Crystal & Case & Theory & Remark & Result \\
\hline
a-InGaZnO4 at a low density of 4.75 g/cm³ & O atom (bonded to 2 Ga and 1 Zn; 2.79 Å from the defect) at an O vacancy holding one H (charge -1; as H on metal; the missing O was bonded to 1 In, 1 Ga and 1 Zn; nearest metals Zn at 1.6 Å, Ga at 2.0 Å, In at 2.5 Å, Ga at 3.2 Å and Zn at 3.7 Å) & r2SCAN meta-GGA & such values missed their lab check; a learned potential made the glass; metals trap two of the electrons, and in HSE06 such forms are almost never as stable as charge +1 & ¹⁷O QCC (C_Q) 4.88 MHz; ηQ 0.59 \\
amorphous In-Ga-Zn-O (In:Ga:Zn = 2:1:1) & O atom (bonded to 3 In and 1 Ga; 3.45 Å from the defect) at interstitial H (charge -1; as H on metal; nearest metals In at 1.8 Å, Zn at 2.0 Å, In at 2.8 Å, In at 2.9 Å and Ga at 2.9 Å) & r2SCAN meta-GGA & such values missed their lab check; a learned potential made the glass; usually not the lowest form at this charge & ¹⁷O QCC (C_Q) 4.11 MHz; ηQ 0.46 \\
a-In-Ga-O (cation ratio In:Ga = 1:1) & O atom (bonded to 3 In and 1 Ga; 3.62 Å from the defect) at an O vacancy holding two H (charge +2; as one H on metal and a hydroxyl; the missing O was bonded to 2 In and 1 Ga; nearest metals Ga at 1.9 Å, In at 2.3 Å, In at 2.3 Å, Ga at 3.6 Å and In at 3.7 Å) & r2SCAN meta-GGA & such values missed their lab check; a learned potential made the glass & ¹⁷O QCC (C_Q) 2.27 MHz; ηQ 0.55 \\
amorphous In-Ga-Zn-O (In:Ga:Zn = 5:1:3) & O atom (bonded to 3 In; 3.06 Å from the defect) at an O vacancy (charge 0; the missing O was bonded to 3 In; nearest metals In at 2.0 Å, Zn at 2.2 Å, In at 2.4 Å, In at 2.5 Å and In at 2.9 Å) & r2SCAN meta-GGA & such values missed their lab check; a learned potential made the glass; the structure isn't a minimum in HSE06; it may ionize in a larger cell & ¹⁷O QCC (C_Q) 3.76 MHz; ηQ 0.65 \\
amorphous In-Ga-Zn oxide (In:Ga:Zn = 1:3:2) & O atom (bonded to 1 In, 1 Ga and 2 Zn at 1.86 to 2.32 Å), defect-free, quenched sample 5 & LAK on r2SCAN geometries & such values missed their lab check; a learned potential made the glass & ¹⁷O QCC (C_Q) -2.76 MHz \\
amorphous In-Ga-Zn-O (In:Ga:Zn = 4:1:1) & O atom (bonded to 4 In; to 3 In without the defect; 2.76 Å from the defect) at interstitial H (charge +1; as a hydroxyl; nearest metals Zn at 2.2 Å, Zn at 2.3 Å, In at 2.7 Å, In at 2.7 Å and In at 2.8 Å) & LAK on r2SCAN geometries & such values missed their lab check; a learned potential made the glass; includes a lasting rearrangement of the glass & ¹⁷O QCC (C_Q) 3.69 MHz \\
amorphous Ga-Zn oxide (Ga:Zn = 1:2) & O atom (bonded to 2 Ga and 2 Zn; 3.16 Å from the defect) at an O vacancy holding one H (charge +1; as H on metal; the missing O was bonded to 1 Ga and 3 Zn; nearest metals Ga at 1.8 Å, Zn at 1.9 Å, Zn at 2.4 Å, Zn at 3.0 Å and Zn at 3.2 Å) & LAK on r2SCAN geometries & such values missed their lab check; a learned potential made the glass & ¹⁷O QCC (C_Q) -1.87 MHz \\
amorphous In-Ga-Zn oxide (In:Ga:Zn = 4:2:3) & O atom (bonded to 2 In and 2 Zn; 3.72 Å from the defect) at interstitial H (charge -1; as a hydroxyl; nearest metals In at 2.4 Å, In at 2.5 Å, Ga at 2.9 Å, Ga at 2.9 Å and In at 3.1 Å) & HSE06 on r2SCAN geometries & such values missed their lab check; a learned potential made the glass; it may ionize in a larger cell; metals trap two of the electrons, and in HSE06 such forms are almost never as stable as charge +1; includes a lasting rearrangement of the glass & ¹⁷O QCC (C_Q) 2.09 MHz \\